{"formula": "AlCu", "sg": "P63/mmc", "case": "Au substituting for Cu, 1 in 18", "xc": "PBE", "remark": "doubtful: it includes the strain energy of another functional's geometry", "substitution energy [eV]": -0.22}
{"formula": "tetragonal Fe5Co4Pt", "sg": "P4/mmm", "xc": "PET-OMat-S (machine-learned potential)", "energy of formation [eV/atom]": -0.07}